PBEsol gives Hf replacing Zn in Cu$_{2}$ZnSnS$_{4}$ (space group I-4) (sublattice concentration 1/5) a substitution energy of -0.17 eV. r²SCAN gives O replacing N (next to 5 Hf and 1 Ti) in Hf$_{2}$TiN$_{3}$ (space group P2$_{1}$/m) (sublattice concentration 1/12) a substitution energy of -1.07 eV. r²SCAN predicts that Ti$_{2}$Rh (space group I4/mmm) has a density of states within about 0.4 eV of the Fermi level of 0.566 states/eV per atom. HSE06 predicts that Na$_{2}$CdSiSe$_{2}$S$_{2}$ (space group C2) has a computed band gap of 3.08 eV. HSE06 gives the (100) facet of BaSrCdAs$_{2}$ (space group Cmc2$_{1}$) (d$_{slab}$ = 6.7 Å) a computed smallest direct gap of 0.993 eV. PBEsol gives ZrAu (space group P4/mmm) a volume of 19.0 Å³/atom. MACE-MPA-0 (machine-learned potential) gives Mn$_{4}$Ru$_{8}$Sb$_{3}$As (space group Pm-3m) a transverse speed of sound in a polycrystal of 2.740 km/s and an elastic Debye temperature of 373.3 K. rVV10 gives a neutral S vacancy defect (site 5 of 6) in HfTaSnS$_{6}$ (space group P3m1) (36-atom supercell) a density of states within about 0.4 eV of the Fermi level of 0.234 states/eV per atom. PBEsol gives FeRu2Sn3 (space group Imma) a volume of 18.8 Å³/atom. HSE06 predicts that a neutral O vacancy defect in Cu$_{7}$BiO$_{12}$ (space group Im-3) (40-atom supercell) has a density of states within about 0.4 eV of the Fermi level of 0.241 states/eV per atom. r²SCAN gives Zr$_{4}$CuN$_{2}$ (space group P2$_{1}$/m) a lattice constant a of 3.318 Å, a lattice constant b of 11.66 Å and a lattice constant c of 5.779 Å. rev-vdW-DF2 gives Ge replacing B in NaBC (space group P6$_{3}$/mmc) (sublattice concentration 1/18) (remark: doubtful: it includes the strain energy of another functional's geometry) a substitution energy of 3.36 eV. r²SCAN gives BaPdSiGe2 (space group No. 42) a volume of 21.0 Å³/atom. HSE03 predicts that Sb replacing Bi in Y$_{4}$Bi$_{3}$ (space group I-43d) (sublattice concentration 1/12) has a density of states within about 0.4 eV of the Fermi level of 0.881 states/eV per atom. WC gives the (001) facet of Ba$_{2}$NiO$_{4}$ (space group I4/mmm) (d$_{slab}$ = 6.4 Å) a work function of 2.52 eV. r²SCAN+D3(BJ) predicts that a neutral O vacancy defect (next to 2 Ti and 1 V) in TiVO$_{4}$ (space group Pmc2$_{1}$) (24-atom supercell) has a net spin moment of the cell of 4 μB and a largest spin moment on one atom of 1.216 μB. r²SCANh gives Cs$_{3}$PS$_{3}$ (space group R3m) a computed widest gap near the Fermi level of 3.381 eV and a computed gap between filled and empty levels of 3.381 eV. r²SCAN predicts that Ni replacing Co (12-fold site) in Ti$_{4}$Co$_{7}$Ge$_{3}$Si$_{3}$ (space group R3m) (sublattice concentration 1/14) has a lattice constant a of 10.62 Å, a lattice constant c of 6.521 Å, a mean distance from the doped site to its 12 nearest neighbours of 2.560 Å and a change in volume per atom of 0.199 %. PBEsol gives the (0001) facet of Sr$_{3}$CoC$_{3}$N$_{3}$ (space group P6$_{3}$/m) (d$_{slab}$ = 10.7 Å) an ionization potential of 2.34 eV. optB88-vdW gives As replacing Ag in L12 Pt$_{3}$Ag (sublattice concentration 1/8) a density of states within about 0.4 eV of the Fermi level of 0.847 states/eV per atom. PET-OMAD-S (machine-learned potential) predicts that Hf replacing Ti in TiCoSi (space group P-62m) (sublattice concentration 1/9) has a substitution energy of 0.08 eV. HSE06 predicts that the (010) surface of GaAl4As2Sb3 (space group Cm) (4.2 Å film) has a mean distance to the nearest neighbour of 2.487 Å, a distance between the film's outermost nuclei of 2.994 Å and a shortest distance between two atoms of 2.392 Å. WC predicts that Ca2CdSb2 (space group Pnma) (remark: doubtful: it includes the strain energy of another functional's geometry) has a formation energy of -0.85 eV/atom. SCAN0 predicts that Bi replacing Si in Li$_{4}$Ca$_{2}$MgSi$_{2}$N$_{6}$ (space group C2/m) (sublattice concentration 1/4) has a computed gap between filled and empty levels of 2.492 eV, a net spin moment of the cell of 1 μB and a largest spin moment on one atom of 0.275 μB.